Calculated properties

At the HSE06 hybrid DFT level, Ba2O8IBr3 [C2] (remark: doubtful: it includes the strain energy of another functional's geometry) shows an energy of mixing from BaO4Br2 and BaO4I2 in the Ccce structure of 0.161 meV/atom.